DFT results

formula & symmetry & case & theory & remark & result & observed \\
\hline
TaNb6C2N5 & P-6m2 & - & DFT-r2SCAN & - & density of states within about 0.4 eV of the Fermi level 0.367 states/eV per atom & - \\
IrSn2 & Fm-3m & - & HSEsol & - & calculated band gap 0.00 eV & band gap 0 eV (a metal, no gap) \\
MgAl2O4 spinel & Fd-3m & Mo substituting for Mg, 1 in 8 & DFT-r2SCAN & doubtful & substitution energy 7.72 eV & - \\
ordered ZnS0.5Se0.5 & Pm & substitutional antimony on the sulfur site (Sb_S) (site 1 of 3), 1 in 6 & PBE0 & - & calculated gap between filled and empty levels 0.000 eV & - \\
cesium copper tribromide & I4/mmm & neutral copper vacancy defect (Vac_Cu) (4-fold site), 30-atom cell & DFT-r2SCAN & - & mean outward shift of the defect site's first shell of neighbours 0.443 Å; largest shift of a host atom 0.443 Å & - \\
Li6CoO4 & P42/nmc & Zn substituting for Li (site 2 of 2), 1 in 24 & PBEsol+DMFT & - & largest lasting moment of a d shell in the paramagnet 2.857 μB; largest instantaneous moment of a d shell 2.883 μB & - \\
K2LiGaAs2 & Cmce & (110) surface, 9.6 Å film & DFT-HSE06 & - & ionization potential 3.58 eV & - \\
MnPd2Ga & - & (100) film, about 8 Å thick ({110} on the underlying tetragonal axes), with Cd for the outermost Ga & DFT-r2SCAN & doubtful & density of states within about 0.2 eV of the Fermi level 0.474 states/eV per atom; spin polarisation near the Fermi level -11.34 % & - \\